Calculated properties

Q: What does vdW-DF-C09 give for monoclinic Na6ZnSn2 (C2/m)?
A: The DOS within ~0.4 eV of EF is 0.149 states/eV per atom.

Q: What does r2SCAN give for As replacing Si (AsSi) (next to 3 C) in rhombohedral Si3C (R3m) (1 of 21 replaced)?
A: The DOS within ~0.4 eV of EF is 0.134 states/eV per atom.

Task: estimate the PBE result for CaF2-type CoSi2.
Answer: DOS within ~0.4 eV of EF 0.351 states/eV per atom

Task: estimate the LAK result for a neutral vacant Y site (VY) in D019 YAl3 (P63/mmc) (24-site supercell).
Answer: DOS within ~0.4 eV of EF 0.375 states/eV per atom

Task: estimate the PBE result for Nb substituting for Hf (site 1 of 2) in Hf3C2N (C2/m) (1 in 15).
Answer: DOS within ~0.4 eV of EF 0.208 states/eV per atom

Q: What does WC give for CuAuIn2 (Cmmm)?
A: The DOS within ~0.4 eV of EF is 0.385 states/eV per atom.

Task: estimate the r2SCAN result for Al replacing Si (AlSi) (site 2 of 4) in trigonal SiSn (P3m1) (x_Al = 25%).
Answer: DOS within ~0.4 eV of EF 0.189 states/eV per atom

Task: estimate the PBE result for CdSnTe3 (R3m).
Answer: DOS within ~0.4 eV of EF 0.628 states/eV per atom

Task: estimate the PBE+D3(BJ) result for monoclinic HfSnS4 (C2/m).
Answer: DOS within ~0.4 eV of EF 0.098 states/eV per atom

Task: estimate the PBE result for Ag replacing Pt (AgPt) in NiAs-type PtSn (P63/mmc) (x_Ag = 25%).
Answer: DOS within ~0.4 eV of EF 0.444 states/eV per atom

Task: estimate the PBE result for cubic Ag3Pb (Fm-3m).
Answer: DOS within ~0.4 eV of EF 0.248 states/eV per atom and maximum phonon frequency at Γ (simulation cell) 105.5 cm-1

Task: estimate the PBE result for Ti replacing Nb (TiNb) (next to 6 P) in orthorhombic TaNbAsP (Pmm2) (x_Ti = 12.5%).
Answer: DOS within ~0.4 eV of EF 0.267 states/eV per atom

Task: estimate the LDA result for Sn replacing Mo (SnMo) in trigonal HfMoCN (P3m1) (x_Sn = 11.1%).
Answer: DOS within ~0.4 eV of EF 0.430 states/eV per atom

Q: What does LDA give for Ti2CTe2 (I4/mmm)?
A: The DOS within ~0.4 eV of EF is 0.780 states/eV per atom.

Q: What does r2SCAN give for a neutral O vacancy (5-fold site) in HgBa2CuO4 (P4/mmm) (32-atom cell)?
A: The DOS within ~0.4 eV of EF is 0.106 states/eV per atom.

Q: What does PBEsol give for P replacing Se (PSe) (site 3 of 4) in trigonal PtSSe (P3m1) (1 of 12 replaced) (remark: doubtful: the average over energy may be far from the value at the Fermi level itself, and can even change the other way)?
A: The DOS within ~0.4 eV of EF is 0.212 states/eV per atom.

Task: estimate the PBE result for Au replacing Pd (AuPd) in cubic PdSe2 (1 of 8 replaced).
Answer: DOS within ~0.4 eV of EF 0.571 states/eV per atom

Q: What does PBE give for a neutral vacant Ni site (VNi) (next to 4 Ni) in Cr23C6-type Ni23B6 (29-site supercell) (remark: doubtful)?
A: The DOS within ~0.4 eV of EF is 1.041 states/eV per atom, the spin polarisation near the Fermi level is -9.86 % and the total magnetic moment per cell is 1.258 μB.

Q: What does LAK give for cubic Zn2La (Fd-3m)?
A: The DOS within ~0.4 eV of EF is 0.492 states/eV per atom.

Task: estimate the PW91 result for cubic BaPtP (P213).
Answer: DOS within ~0.4 eV of EF 0.389 states/eV per atom

Task: estimate the PBE result for Cd replacing Ga (CdGa) (next to 4 N) in trigonal Ga4N2PAs (P3m1) (x_Cd = 6.25%) (remark: doubtful).
Answer: DOS within ~0.4 eV of EF 0.081 states/eV per atom

Q: What does PBEsol give for ScCoSi (Fmmm)?
A: The DOS within ~0.4 eV of EF is 0.763 states/eV per atom.

Q: What does LDA give for a neutral Sn vacancy in SnGe2 (P-3m1) (24-atom cell)?
A: The DOS within ~0.4 eV of EF is 0.265 states/eV per atom.

Task: estimate the PBEsol result for Pt3Au (Pm-3m).
Answer: DOS within ~0.4 eV of EF 1.052 states/eV per atom and alloy formation energy referenced to the Fm-3m phases of platinum and gold 60.94 meV atom⁻¹

Q: What does PBEsol give for Sb replacing Si (SbSi) in rhombohedral WSiC2 (R3m) (1 of 7 replaced)?
A: The DOS within ~0.4 eV of EF is 0.435 states/eV per atom.

Q: What does r2SCAN give for Sn substituting for Sb in In2PSb (R3m) (1 in 7)?
A: The DOS within ~0.4 eV of EF is 0.144 states/eV per atom.

Task: estimate the r²SCAN+rVV10 result for Hg replacing Ga (HgGa) in hexagonal Cu6GaSn (P-6m2) (1 of 6 replaced).
Answer: DOS within ~0.4 eV of EF 0.273 states/eV per atom

Q: What does LAK give for monoclinic Nb3W3C5 (Cm)?
A: The DOS within ~0.4 eV of EF is 0.380 states/eV per atom.

Task: estimate the r2SCAN result for a neutral B vacancy (site 2 of 3) in MoB2 (P63/mmc) (48-atom cell).
Answer: DOS within ~0.4 eV of EF 0.286 states/eV per atom

Q: What does PBE give for Al replacing Cd (AlCd) in cubic Li2CdPb (Fm-3m) (1 of 8 replaced) (remark: doubtful)?
A: The DOS within ~0.4 eV of EF is 0.290 states/eV per atom.

Task: estimate the PBEsol result for tetragonal FePtPd2Ni4 (P4mm).
Answer: DOS within ~0.4 eV of EF 1.205 states/eV per atom, spin polarisation near the Fermi level -41.82 % and maximum atom-resolved spin moment 2.937 μB

Task: estimate the PBEsol result for ZrTiSn2 (Pmn21).
Answer: DOS within ~0.4 eV of EF 0.533 states/eV per atom